Computed values

monoclinic PtAuTe4 in C2/m was studied in r²SCAN+rVV10, where its heat of formation equals -0.24 eV/atom. triclinic Au2(Se6)(AsF6)2 in P-1 was studied in r²SCAN + spin-orbit coupling, where its valence-band spin-splitting energy equals 0.00 meV, its spin-splitting coefficient αVB equals 0.00 eV Å, its spin-orbit-induced spin splitting in the conduction band equals 0.00 meV and its CB spin-splitting coefficient α equals 0.00 eV Å. Within r²SCAN+rVV10, Rb6MnS4 in P63mc is found to have a mean Rb Bader volume of 28.8 Å^3, a mean Mn Bader volume of 14.1 Å^3 and a mean S Bader volume of 38.9 Å^3. ThHg2Cd in Fm-3m was studied in DFT-r2SCAN, where its imaginary dielectric function ε2 (interband only) at 0.5 eV equals 142, its imaginary dielectric function ε2 (interband only) at 0.75 eV equals 54, its imaginary dielectric function ε2 (interband only) at 1 eV equals 33, its imaginary dielectric function ε2 (interband only) at 1.25 eV equals 20, its imaginary dielectric function ε2 (interband only) at 1.5 eV equals 16 and its imaginary dielectric function ε2 (interband only) at 2 eV equals 15. Within DFT-r2SCAN, cubic Y6Al2N in Fm-3m is found to have an imaginary dielectric function ε2 (interband only) at 0.5 eV of 50, an imaginary dielectric function ε2 (interband only) at 0.75 eV of 44, an imaginary dielectric function ε2 (interband only) at 1 eV of 12, an imaginary dielectric function ε2 (interband only) at 1.25 eV of 25, an imaginary dielectric function ε2 (interband only) at 1.5 eV of 26 and an imaginary dielectric function ε2 (interband only) at 2 eV of 19. Within DFT-r2SCAN, tetragonal Sc2Ir5B2P in P4/mbm is found to have a maximum ρλ over the transport axes of 56.8 ×10⁻¹⁶ Ω m². Within r²SCAN+rVV10, orthorhombic Ba3OTe2 in Pnma is found to have a second-order elastic constant C11 of 44.6 GPa, a second-order elastic constant C12 of 26.3 GPa, a second-order elastic constant C13 of 19.0 GPa, a second-order elastic constant C22 of 59.2 GPa, a second-order elastic constant C23 of 19.8 GPa and a second-order elastic constant C33 of 55.0 GPa. D022 titanium trialuminide was studied in DFT-r2SCAN, where its avg. Im ε_inter for λ from 800 to 2500 nm equals 17. PrFeSi in P4/nmm was studied in DFT-r2SCAN (remark: 4f moments left out), where its d ln M/d ln V equals 0.78 and its B equals 73.4 GPa. Within r²SCAN+rVV10, hexagonal Bi2Ta3Se6 in P63/mcm is found to have an imaginary dielectric function ε2 (interband only) at 3 eV of 11 and an imaginary dielectric function ε2 (interband only) at 5 eV of 10. monoclinic Sr3AsN in P21/m was studied in r²SCAN+rVV10 shifted to the HSE06 gap, where its calculated absorption threshold measured from the band-gap energy equals 0.40 eV, its direct absorption edge (α = 10 μm⁻¹) equals 2.32 eV, its direct-transition absorption coefficient α(589 nm) equals 3.4 per μm and its maximum theoretical PV efficiency for a 0.5-micrometer-thick absorber (direct absorption only) equals 21.3 %. Within DFT-r2SCAN, monoclinic BaMg9In3 in C2/m is found to have a volume-specific absorption cross-section σ_abs/V of a small sphere in H₂O (400–700 nm) of 10 μm²/μm³ and a volume-specific absorption cross-section σ_abs/V of a small sphere in H₂O (700–1350 nm) of 2.5 μm²/μm³. Within DFT-r2SCAN, LiCaMnH8 in I-4 is found to have an electron occupation of the 3d subshell per manganese atom of 6.3, a barycentre of the filled part of the Mn 3d band referenced to the valence band edge Ev of -2.10 eV, an electron occupation of the 1s subshell per hydrogen atom of 1.3 and a barycentre of the filled part of the H 1s band referenced to the valence band edge Ev of -3.99 eV. Within DFT-HSE06, rhombohedral RbCrS2 in R-3m is found to have a calculated band-gap energy of 2.47 eV. tetragonal SrInAlTe4 in P4/nbm was studied in r²SCAN+rVV10, where its in-plane (ab) hole effective mass equals 0.55 m₀ and its effective hole mass along the crystallographic c axis equals 1.2 m₀. Within DFT-r2SCAN, rhombohedral CaCoIr2Ga4 in R-3m is found to have a mean Bader effective charge QB of Ca of 1.42 e, a mean Bader effective charge QB of Co of 0.04 e, a mean Bader effective charge QB of Ir of -1.44 e and a mean Bader effective charge QB of Ga of 0.35 e. monoclinic LaBiS3 in P21/m was studied in DFT-HSE06, where its calculated band-gap energy equals 1.88 eV. Within DFT-r2SCAN, orthorhombic La3Mg3Zn8 in Immm is found to have a maximum ρλ over the transport axes of 34.1 ×10⁻¹⁶ Ω m². Within DFT-r2SCAN, orthorhombic Ni6Cu5Si in Cmmm is found to have a CIELAB lightness L* of 82, a color coordinate a* of 0.00, a b* value of 7 and a CIE 1976 a,b chroma of 7. cubic Ti2MnRu in Fm-3m was studied in DFT-r2SCAN, where its mean Ti Bader volume equals 9.7 Å^3, its mean Mn Bader volume equals 15.2 Å^3 and its mean Ru Bader volume equals 21.4 Å^3. Within DFT-r2SCAN, monoclinic Zr4NS5 in C2/m is found to have an unscreened plasma energy of the conduction electrons of 2.53 eV, a minimum unscreened plasma energy over polarizations of 1.28 eV, a lowest plasmon energy of 1.24 eV, an optical transparency window width ΔE above the plasmon of 0.09 eV, a total solar absorptance of an opaque surface of 57 % and a VLT (10 nm film) of 35 %. Within DFT-r2SCAN, Ag2V3SbS6 in Amm2 is found to have a heat of formation of -0.79 eV/atom. tetragonal PuCu2Si2 in I4/mmm was studied in DFT-r2SCAN, where its mean atomic volume equals 15.8 A^3/atom. Within r²SCAN+U+rVV10, tetragonal Tl2AgCuCl6 in I4/mmm is found to have a calculated fundamental gap including spin–orbit effects of 0.00 eV. Within r²SCAN+rVV10, VSbS3 in Pnma is found to have a me* of 2.30 m₀. Within r²SCAN+rVV10, tetragonal SrGaAlSe4 in P4/nbm is found to have a second-order elastic constant C11 of 56.3 GPa, a second-order elastic constant C12 of 22.2 GPa, a second-order elastic constant C13 of 18.7 GPa, a second-order elastic constant C33 of 101 GPa, a second-order elastic constant C44 of 22.4 GPa and a second-order elastic constant C66 of 20.7 GPa. Within r²SCAN+rVV10, rhombohedral CsAcSeS in R3m is found to have a first-neighbor distance r(Ac–S) of 3.01 Å, a first-neighbor distance r(Ac–Se) of 3.13 Å and a first-neighbor distance r(Cs–Se) of 3.59 Å. Within DFT-r2SCAN, Y4NiAl12 in Im-3m is found to have a CIELAB lightness L* of 80, a color coordinate a* of 0.00, a b* value of -1 and a CIE 1976 a,b chroma of 1. monoclinic C4H6S3 in P21/c was studied in r²SCAN+rVV10, where its heat of formation equals -0.04 eV/atom. Within DFT-HSE06, tetragonal Cs3Pb2Cl7 in I4/mmm is found to have a calculated smallest direct band-gap energy Eg,dir of 3.10 eV, a calculated fundamental gap including spin–orbit effects of 2.07 eV and a calculated smallest same-k valence-to-conduction gap with SOC of 2.07 eV. Within DFT-r2SCAN, monoclinic Sn5F12 in P21/c is found to have a calculated smallest same-k valence-to-conduction gap with SOC of 3.94 eV. monoclinic BaMnSi2S6 in C2/c was studied in DFT-r2SCAN, where its elastic shear modulus equals 26.8 GPa, its Young's modulus of elasticity equals 68.2 GPa, its Poisson's ratio ν equals 0.27, its crystal density equals 3.23 g/cm3, its B equals 49.7 GPa and its universal elastic anisotropy index equals 0.07.